compound & space group & case & functional & remark & result \\
\hline
WC (tungsten carbide) & P6̄m2 & WC structure, uniaxial tensile stress along [0001] superimposed on a constant 8 GPa hydrostatic pressure, stress and strain measured from the pressurized state & r2SCAN & past the first instability in r2SCAN & strain enthalpy at 30% tensile strain 1543.9 meV/atom; strain enthalpy at 32.5% tensile strain 1714.4 meV/atom; strain enthalpy at 35% tensile strain 1879.9 meV/atom \\
Ru & Fm3̄m & uniaxial tension along [100] superimposed on a constant hydrostatic pressure of 4 GPa, other stress components relaxed, stress and strain relative to the hydrostatic state & r2SCAN & past the first instability in r2SCAN & strain enthalpy at 7.5% tensile strain 77.4 meV/atom; strain enthalpy at 10% tensile strain 135.2 meV/atom; strain enthalpy at 12.5% tensile strain 206.0 meV/atom; strain enthalpy at 15% tensile strain 287.8 meV/atom; strain enthalpy at 17.5% tensile strain 377.6 meV/atom; strain enthalpy at 20% tensile strain 472.6 meV/atom \\
Co-Al compound CoAl & Pm3̄m & [111] tensile test under a steady hydrostatic tensile preload of 2 GPa, otherwise free to deform, stress and strain zeroed after preloading & r2SCAN & run without spin, though a magnetic state lies lower at the highest stress & strain enthalpy at 15% tensile strain 187.5 meV/atom; strain enthalpy at 17.5% tensile strain 237.2 meV/atom; strain enthalpy at 20% tensile strain 288.4 meV/atom; strain enthalpy at 22.5% tensile strain 340.2 meV/atom; strain enthalpy at 25% tensile strain 392.1 meV/atom; strain enthalpy at 27.5% tensile strain 443.6 meV/atom \\